With SevenNet-0 (machine-learned potential), we obtain for ScZrSnN (P-6m2) a formation energy of -1.21 eV/atom.

With PBEsol+SOC, we obtain for ordered In₀.₅Al₀.₅Sb (P4̄m2, tetragonal) (+1% (001) biaxial strain) an E_strained − E_unstrained of 1.323 meV per atom and an avg. in-plane stress (+ = tension) of 0.662 GPa.

Calculations on Al₃P₂As (Imm2, orthorhombic) (+1.6% (001) biaxial strain) with DFT-PBEsol yield an E_strained − E_unstrained of 3.864 meV per atom and an avg. in-plane stress (+ = tension) of 1.813 GPa.

With DFT (r2SCAN), we obtain for RhAlCu₄ (P4/mmm, tetragonal) an out-of-plane (c-axis) ρλ product of 12.68 10⁻¹⁶ Ω m².

Calculations on Si2S3O (C2) (+1% biaxial strain in the (010) plane) with PET-OMAD-S (machine-learned potential) (remark: without LO-TO splitting) yield a highest optical phonon frequency at Γ of 938 cm⁻¹.

With HSE12, we obtain for Ni2AuSn2 (P3m1) (at 12 GPa) an electronic density of states near the Fermi level (within about 0.2 eV) of 0.249 states/eV per atom.

With DFT (LDA), we obtain for ordered Ba₀.₅Sr₀.₅Te (R3m, rhombohedral) a reciprocal of the direction-averaged inverse hole effective mass of 0.346 m_0.

With DFT-PBEsol, we obtain for Ba3Sr3Se2Te4 (C2) a mean electronic dielectric constant ε∞ of 6.009 and a direction-averaged n(0) of 2.451.

Calculations on pyrite-type GeN2 (Pa-3) (+0.5% biaxial strain in the (001) plane) with r2SCAN+D3(BJ) yield a calculated band gap of 2.96 eV.

Calculations on NaAgPtF₆ (P312, trigonal) with DFT (LDA) (remark: doubtful) yield an effective mass of electrons of 2.66 m_0.

Calculations on CaAu₅ (P6/mmm, hexagonal) with DFT (r2SCAN) yield a unit cell dimension a of 5.526 Å, a lattice parameter c of 4.681 Å, a volumetric mass density of 13.75 g/cc and an average nearest-neighbor distance of 2.857 Å.

With DFT (r2SCAN), we obtain for NiCu5Sn2 (Amm2) (on the lattice of AgCu5Sn2) (remark: doubtful) an electronic density of states near the Fermi level (within about 0.2 eV) of 0.403 states/eV per atom.

Calculations on Li₂CdI₄ (P4̄2m, tetragonal) (+2.4% (001) biaxial strain) with DFT (LDA) yield a cell volume per atom of 33.4 Å3/atom.

Calculations on NbTiN₂ (Pmc2₁, orthorhombic) with DFT (r2SCAN) yield an electron-phonon coupling constant λ of 0.574 and an electron MFP at 300 K of 2.651 nm.

Calculations on ordered Mg₀.₅Zn₀.₅SnP₁.₅Sb₀.₅ (P1, triclinic) with DFT-PBEsol yield a vL (polycrystal) of 4.653 km/s, a polycrystalline shear wave velocity of 2.512 km/s and a θD^el of 283.6 K.

Calculations on hafnium(IV) silicate (P4/nbm, tetragonal) with hybrid DFT (HSE06) yield a calculated band gap of 5.69 eV. Experiment gives HfSiO4 (amorphous) a band gap of 6.0 eV.

Calculations on ordered Mg₀.₂₅Zn₀.₂₅Cd₀.₅S₀.₇₅Se₀.₂₅ (Cm, monoclinic) with r2SCAN+D4 yield a mean electronic dielectric constant ε∞ of 5.189 and a direction-averaged n(0) of 2.278.

With EV93, we obtain for Ni₂AgCuIn₂ (P3m1, trigonal) (-1% (112̄0) biaxial strain) a calculated band gap of 0.00 eV.

Calculations on Pt₇Au (Fm3̄m, cubic) with hybrid DFT (HSE06) yield an electronic density of states near the Fermi level (within about 0.2 eV) of 0.967 states/eV per atom.

Calculations on SnCd₄Se₅ (I4̄, tetragonal) with r2SCAN+rVV10+SOC yield a calculated band gap of 1.52 eV.

With MACE-MPA-0 (machine-learned potential), we obtain for NbRuIrCo (Pmmm) (-0.8% biaxial strain in the (001) plane) an E_strained − E_unstrained of 2.464 meV per atom and an avg. in-plane stress (+ = tension) of -3.537 GPa.

With DFT-PBEsol, we obtain for ordered Ti₀.₅Zr₀.₅WN₂ (Amm2, orthorhombic) (at the lattice parameters of TiNbW₂N₄) an electronic density of states near the Fermi level (within about 0.2 eV) of 0.180 states/eV per atom.

With DFT (r2SCAN), we obtain for NbCr₂ (Fd3̄m, cubic) (at the lattice parameters of VCr₂) an electronic density of states near the Fermi level (within about 0.2 eV) of 0.975 states/eV per atom and a maximum site-projected spin moment of 0.000 μB.

Calculations on ZrW₂B₂ (I4/mmm, tetragonal) with LDA+SOC yield an electronic density of states near the Fermi level (within about 0.2 eV) of 0.294 states/eV per atom.